Calculated properties

SiOCH model surface of methylated a-SiO2 (2.8 Si-CH3/nm², 1.4 OH/nm²), reaction O-H* + Ru(chd)(CO)3 → O-Ru(CO)3(chd·H)* (Ru(chd)(CO)3 = tricarbonyl(1,3-cyclohexadiene)ruthenium) at a full inhibitor layer of acetic acid (bound by AcOH + OH* → C2H3O2* + H2O; 0.7 per nm²), 1.45 nm² cell
functional: optB88-vdW//r2SCAN+rVV10
remark: not checked against measurements; one patch of a glass that a learned potential made; the slab may have a lower form
final-state energy with products adsorbed, relative to reactants at infinite separation: 1.63 eV